According to r2SCAN+rVV10, a neutral Mg-site vacancy (VMg) in MgZn2O3 [P-3m1] (48-atom cell) (remark: doubtful) has a net spin magnetisation per cell of 0.466 μ_B and a largest on-site spin moment of 0.099 μ_B.

At the r²SCAN level, Na at the Sn position (NaSn) in Sn6SiO8 [I-4m2] (1 in 12) (remark: doubtful: the moment doesn't fit the electron count, so bands are partly filled on this k-mesh) shows a net spin magnetisation per cell of 0.776 μ_B and a largest on-site spin moment of 0.065 μ_B.

According to MS0, Ni at the Cu position (NiCu) in CuHg2GaTe4 [I-42m] (1 in 4) has a net spin magnetisation per cell of 1.076 μ_B and a largest on-site spin moment of 0.858 μ_B.

At the HSE06+D3(BJ) level, a neutral Ga-site vacancy (VGa) (site 6 of 6) in Ga6Se5S [P3m1] (36-atom cell) (remark: doubtful) shows a net spin magnetisation per cell of 0.500 μ_B and a largest on-site spin moment of 0.038 μ_B.

At the vdW-DF-cx level, C at the N position (CN) (site 7 of 7) in Ga4Al3N7 [R3m] (14.3% C) (remark: doubtful) shows a net spin magnetisation per cell of 0.200 μ_B and a largest on-site spin moment of 0.146 μ_B.

According to GGA-PBEsol, Sn at the In position (SnIn) (site 2 of 2) in In3Al3B2N8 [Cmm2] (1 in 6) (remark: doubtful) has a net spin magnetisation per cell of 0.500 μ_B and a largest on-site spin moment of 0.056 μ_B.

At the r2SCAN+rVV10 level, N at the O position (NO) (2-fold site) in BaFe2B2O7 [R32] (1 in 28) (remark: not the ground state) shows a net spin magnetisation per cell of 39 μ_B and a largest on-site spin moment of 3.845 μ_B.

At the DFT-LDA level, N substituting for O in a sheet of H2P2ZrO6 (1 in 18) shows a net spin magnetisation per cell of 1 μ_B and a largest on-site spin moment of 0.756 μ_B.

At the r2SCANh level, Ni at the Zn position (NiZn) in ZnTe [P6_422] (1 in 12) shows a net spin magnetisation per cell of 2 μ_B and a largest on-site spin moment of 1.259 μ_B.

According to r2SCAN+rVV10, Ge at the W position (GeW) (5-fold site) in α-La2W2O9 (1 in 4) has a net spin magnetisation per cell of 2 μ_B and a largest on-site spin moment of 0.595 μ_B.

According to r2SCAN+rVV10, Br at the S position (BrS) (site 4 of 4) in ZrSn3S8 [P-3m1] (1 in 24) (remark: doubtful) has a net spin magnetisation per cell of 0.498 μ_B and a largest on-site spin moment of 0.045 μ_B.

According to optB88-vdW, W at the Sc position (WSc) in ScRhZn4 [F-43m] (1 in 4) has a net spin magnetisation per cell of 2.935 μ_B and a largest on-site spin moment of 1.345 μ_B.

According to r²SCAN, V substituting for Cr in CrHfCN [Cm] (1 in 8) (remark: doubtful: the moment doesn't fit the electron count, so bands are partly filled on this k-mesh) has a net spin magnetisation per cell of 1.188 μ_B and a largest on-site spin moment of 2.393 μ_B.

According to GGA-PBEsol, a neutral O-site vacancy (VO) (site 3 of 3) in Gd2Si2O7 [C2/m] (33-atom cell) has a net spin magnetisation per cell of 42 μ_B and a largest on-site spin moment of 6.860 μ_B.

At the GGA-PBEsol level, Cr at the Ti position (CrTi) in LiNbO3-type MgTiO3 [R3c] (1 in 8) shows a net spin magnetisation per cell of 2 μ_B.

At the r²SCAN level, a neutral O-site vacancy (VO) (1-fold site) in RbNbAsO5Cl [P4/nmm] (36-atom cell) shows a net spin magnetisation per cell of 2 μ_B.

According to mBEEF, Bi at the Sn position (BiSn) in SnGe2N4 [I-42d] (1 in 4) has a net spin magnetisation per cell of 0.926 μ_B and a largest on-site spin moment of 0.147 μ_B.

At the r²SCAN level, a neutral Si-site vacancy (VSi) in GeSiO4 [P-42_1m] (24-atom cell) shows a net spin magnetisation per cell of 3.993 μ_B and a largest on-site spin moment of 0.571 μ_B.

According to GGA-PBEsol, Au at the Co position (AuCo) in C15 TiCo2 (1 in 16) (remark: doubtful) has a net spin magnetisation per cell of 2.698 μ_B.

At the GGA-PBEsol level, a neutral P-site vacancy (VP) (site 3 of 7) in Ga4Al4NP7 [Cm] (32-atom cell) (remark: doubtful) shows a net spin magnetisation per cell of 0.323 μ_B and a largest on-site spin moment of 0.033 μ_B.

At the DFT-LDA level, As at the S position (AsS) in Li2PbSnS2Se2 [C2] (1 in 8) shows a net spin magnetisation per cell of 1 μ_B and a largest on-site spin moment of 0.217 μ_B.

According to r²SCAN, N at the O position (NO) (site 3 of 4) in β-Gd2Mo3O12 [P-42_1m] (1 in 24) has a net spin magnetisation per cell of 29 μ_B and a largest on-site spin moment of 6.750 μ_B.

At the r²SCAN level, Gd at the W position (GdW) in monoclinic NiWO4 (1 in 4) (remark: not the ground state; doubtful) shows a net spin magnetisation per cell of 12 μ_B.

According to LDA+U, N at the O position (NO) in ilmenite-type NiTiO3 (1 in 24) (remark: not the ground state) has a net spin magnetisation per cell of 15 μ_B and a largest on-site spin moment of 1.668 μ_B.